DFT results

According to HSE06, the carbon-magnesium pair (CSi–MgSi) in 4H-carborundum (No. 186) (4H polytype, charge -1, spin 1/2, on the quasi-cubic site of Si and the quasi-cubic site of Si, about C1 symmetry, nucleus: Si with 4 C at 1.86 to 1.93 Å, 1.93 Å from the atom with the most spin, mean of 2 alike) (remark: the isotropic part lacks core polarization) has a ²⁹Si HFC A_xx (principal value of smallest magnitude) of 27.2 MHz, a ²⁹Si principal hyperfine coupling constant (intermediate in magnitude) of 28.0 MHz and a largest-magnitude principal value of the ²⁹Si hyperfine tensor of 29.7 MHz.